DFT results

When TiPTe in Immm is calculated with HSE06 (remark: without LO-TO splitting), the highest optical phonon frequency at Γ is 349 cm-1.
In experiments on BP (F-43m), the formation enthalpy is -27.6 kcal/mol (cubic, 298 K). When zincblende boron phosphide is calculated with WC, the formation energy is -0.46 eV/atom.
When silver tetracyanoborate in No. 215 is calculated with PBEsol, the lowest zone-centre optic mode frequency (negative when imaginary) is 54.88 cm-1, the direction-averaged optical dielectric constant is 2.632, the long-wavelength refractive index n∞ averaged over polarisation directions is 1.622 and the double refraction (ne − no) is 0.000.
When Ag3Al2InY6 in No. 71 is calculated with vdW-DF2 (remark: doubtful: it includes the strain energy of another functional's geometry), the formation energy is -0.39 eV/atom.
When MgS2Sn in No. 186 is calculated with rVV10, the formation energy is -1.00 eV/atom.
We ran TASK on SbSe3Tl3 in No. 160 and found that its theoretical minimum direct band gap is 1.868 eV.
We ran r2SCAN on Cd4S3Se in I4/mmm and found that its a-axis length is 5.517 Å, its c-axis lattice parameter is 11.02 Å, its density ρ is 6.188 g/cc and its nearest-neighbor distance averaged over all atoms is 2.727 Å.
We ran PET-MAD-S 1.6 (machine-learned potential) on ordered Al0.25In0.75P in No. 215 (uniaxial [111] strain of -1%) and found that its mean atomic volume is 24.2 Å^3/atom.
We ran HSE06 on RbK2TlCl4 in P2/m and found that its lowest zone-centre optic mode frequency (negative when imaginary) is 34.46 cm-1.
When LiNOPb in No. 160 is calculated with PBEsol, the formation energy is -0.45 eV/atom.
When CrB-type yttrium monosilicide (uniaxial [100] strain of +0.8%) is calculated with r2SCAN, the mean density of states in a window of roughly ±0.2 eV centred on EF is 0.477 states/eV per atom, the average electron speed at the Fermi level is 4.771 10⁵ m/s, the strain energy Es is 0.611 meV atom⁻¹ and the stress along the uniaxial loading direction (positive for tension) is 1.161 GPa.
When BaO8PbW2 in No. 119 is calculated with r2SCAN (remark: without LO-TO splitting), the highest optical phonon frequency at Γ is 967 cm-1.
When AuTa in No. 129 (uniaxial [100] strain of -1.2%) is calculated with SCAN, the mean density of states in a window of roughly ±0.2 eV centred on EF is 0.738 states/eV per atom and the average electron speed at the Fermi level is 5.294 10⁵ m/s.
When IrN2RhSr2 in No. 47 is calculated with PET-OMat-S (machine-learned potential), the formation energy is -0.62 eV/atom.
We ran r2SCAN on Ag2Nb in No. 191 (at 12 GPa) and found that its lowest zone-centre optic mode frequency (negative when imaginary) is 60.85 cm-1.
When HfMoPdTi in No. 216 is calculated with PBEsol, the Debye temperature (elastic) is 348.2 K.
When Al3Pd2Sc in No. 191 is calculated with r2SCAN, the density ρ is 5.653 g/cc, the nearest-neighbor distance averaged over all atoms is 2.653 Å, the a-axis length is 5.248 Å, the c-axis lattice parameter is 4.172 Å and the average of the 6 shortest interatomic distances from the Pd site is 2.578 Å.
When ordered Ti0.5Hf0.5S0.5Se1.5 in No. 156 (at 1 GPa) is calculated with r²SCAN+rVV10, the mean density of states in a window of roughly ±0.2 eV centred on EF is 0.104 states/eV per atom.
When ordered ScSe0.5S0.5 in No. 166 is calculated with PBEsol, the B0 is 98 GPa.
When Be3Se4Zn in No. 215 ((110) biaxial strain, ε∥ = +1.5%, ε⊥ = 0) is calculated with r2SCAN, the nearest-neighbor distance averaged over all atoms is 2.293 Å, the d_min(Be–first shell) is 2.275 Å and the maximum distance from Be to its first-shell neighbors is 2.291 Å.
When Br2HgO2Sr2 in No. 12 is calculated with r2SCAN (remark: without LO-TO splitting), the highest optical phonon frequency at Γ is 591 cm-1.
When Cd2SeS in P-4m2 (2 + 2 superlattice) is calculated with PBEsol, the mean atomic volume is 26.4 Å^3/atom.
We ran r2SCAN on Ga2Al3As3Sb2 in Imm2 and found that its mean atomic volume is 25.3 Å^3/atom.
We ran HSE06 on ordered Pb2SnSe0.5Te2.5 in No. 156 and found that its theoretical energy gap is 0.77 eV.